Crystal & Symmetry & System & Theory & Remark & Result \\
\hline
Co$_4$P$_4$SeS$_3$ & R3, no. 146 & - & DFT (r2SCAN) & - & lowest zone-center optical phonon frequency (negative if imaginary) 186.2 cm⁻¹; ⟨ε$_∞$⟩ 17.59; long-wavelength index of refraction (isotropic average) 4.194 \\
Cu$_2$Au & Cmcm, no. 63 & - & hybrid DFT (HSE06) & doubtful: it includes the strain energy of another functional's geometry & formation energy -0.05 eV per atom \\
Ca$_4$TaNbN$_6$ & C2, no. 5 & - & DFT-PBEsol & - & direction-averaged hole mass m$_h$ (harmonic mean) 0.541 m_e; G$_H$ 53.11 GPa; Young's modulus (Voigt–Reuss–Hill average) 139.7 GPa; ν$_{VRH}$ 0.315; longitudinal acoustic velocity (polycrystalline average) 6.429 km/s \\
TiRhNiAl & F-43m & - & r2SCAN+rVV10 & - & calculated energy band gap 0.00 eV \\
CdZnGe$_2$Bi$_4$ & I$\bar{4}$, no. 82 & -3% (001) biaxial strain & DFT-PBEsol & without LO-TO splitting & ω$_{max}$(Γ) 190 cm⁻¹ \\
V$_2$GaC & P6$_3$/mmc, no. 194 & uniaxially strained by +3.6% along [11$\bar{2}$0] & hybrid DFT (HSE06) & - & lowest zone-center optical phonon frequency (negative if imaginary) 101.0 cm⁻¹ \\
RuPt2Zn & P4/mmm & - & optB88-vdW & - & cell volume per atom 14.8 Å³ per atom \\
NbAl2 & Pmmn & - & optPBE-vdW & - & density of states within about 0.2 eV of the Fermi energy 0.578 states/eV per atom \\
AgZnPO$_4$ (silver zinc phosphate) & I$\bar{4}$, no. 82 & +1.6% (001) biaxial strain & hybrid DFT (HSE06) & - & calculated minimum vertical band gap 4.324 eV; strain energy 1.480 meV/atom; ⟨σ$_∥$⟩ (tension positive) 1.035 GPa \\
Ba$_3$AlO$_4$F & I4/mcm, no. 140 & - & AK13 & - & ⟨ε$_∞$⟩ 3.360; long-wavelength index of refraction (isotropic average) 1.833; linear birefringence (e-ray index minus o-ray index) -0.018 \\
La2PtZnSi2 & P-6m2 & - & DFT (r2SCAN) & - & cell volume per atom 22.6 Å³ per atom \\
Pt$_6$In$_2$N & Fm$\bar{3}$m, no. 225 & - & AM05 & - & density of states within about 0.2 eV of the Fermi energy 0.652 states/eV per atom \\
In2GaAlSb4 & R3m & - & SevenNet-l3i5 (machine-learned potential) & - & lowest zone-center optical phonon frequency (negative if imaginary) 25.82 cm⁻¹ \\
Au$_5$Ni & P4/mmm, no. 123 & - & DFT (LDA) & - & cell volume per atom 15.5 Å³ per atom \\
Sn$_3$Si$_4$Ge$_7$ & R3m, no. 160 & - & PET-MAD-S 1.6 (machine-learned potential) & without LO-TO splitting & ω$_{max}$(Γ) 398 cm⁻¹ \\
NaSrInF$_6$ & P312, no. 149 & pressure: 7.5 GPa & GLLB-SC & - & calculated energy band gap 10.21 eV \\
ordered Ga$_{0.5}$Al$_{0.5}$Sb & Pmn2$_1$, no. 31 & - & PET-OMat-S (machine-learned potential) & - & K$_0$ 46 GPa \\
Pt$_3$Pd & I4/mmm, no. 139 & -1.5% (001) biaxial strain & rMS-RPBEl & - & density of states within about 0.2 eV of the Fermi energy 1.736 states/eV per atom; Fermi velocity averaged over the Fermi surface 3.428 10⁵ m/s; strain energy 5.249 meV/atom; ⟨σ$_∥$⟩ (tension positive) -3.983 GPa \\
ordered Sc$_{0.5}$Ga$_{0.5}$N & P4/nmm, no. 129 & - & hybrid DFT (HSE06) & - & formation energy -1.09 eV per atom \\
NaLi$_3$Be$_2$S$_4$ & Cm, no. 8 & - & DFT (r2SCAN) & - & static dielectric constant 24.6 \\
TiAl$_4$ & I4/m, no. 87 & - & PBEsol+DMFT & - & calculated energy band gap 0.00 eV \\
BaAl$_2$Se$_4$ & Cccm, no. 66 & - & PET-OMat-S (machine-learned potential) & - & cell volume per atom 30.1 Å³ per atom \\
CdAs$_2$ (cadmium diarsenide) & I4$_1$22, no. 98 & -2% (001) biaxial strain & DFT-PBEsol & - & lowest zone-center optical phonon frequency (negative if imaginary) 48.19 cm⁻¹ \\
Ga$_2$B$_3$P$_5$ & Imm2, no. 44 & - & SCAN0 & - & calculated minimum vertical band gap 1.730 eV \\
Be$_3$Zn$_2$S$_5$ & R3m, no. 160 & - & r2SCAN+rVV10 & - & calculated minimum vertical band gap 3.733 eV \\
Cs$_2$KRbSe$_2$ & P$\bar{4}$m2, no. 115 & - & MACE-MPA-0 (machine-learned potential) & without LO-TO splitting & ω$_{max}$(Γ) 114 cm⁻¹ \\
ScClBr$_2$ & C2/m, no. 12 & - & r2SCAN+D3(BJ) & - & formation energy -2.28 eV per atom \\
PdFeOTe & P4/nmm, no. 129 & pressure: 1.5 GPa & DFT (r2SCAN) & doubtful: it relaxed to a cell whose proportions differ from the given one's by over 8% & calculated energy band gap 0.00 eV \\
Cu$_2$HgPbTe$_4$ & I$\bar{4}$2m, no. 121 & - & PET-OMAD-S (machine-learned potential) & - & C44 18.13 GPa; ν$_{VRH}$ 0.370; longitudinal acoustic velocity (polycrystalline average) 3.010 km/s; speed of sound (shear waves, polycrystal) 1.368 km/s; θ$_D$^el 147.1 K \\
GaSb (gallium(III) antimonide) & R$\bar{3}$m, no. 166 & uniaxially strained by +1% along [0001] & DFT-PBEsol & - & density of states within about 0.2 eV of the Fermi energy 0.052 states/eV per atom; strain energy 0.811 meV/atom; longitudinal stress in uniaxial tension (+) or compression (−) 0.877 GPa \\
Ag$_2$B & Immm, no. 71 & - & PET-MAD-S 1.6 (machine-learned potential) & - & K$_0$ 101 GPa \\
Hf$_2$Nb$_2$CN$_3$ & Pmmm, no. 47 & - & PET-MAD-S 1.6 (machine-learned potential) & without LO-TO splitting & ω$_{max}$(Γ) 642 cm⁻¹ \\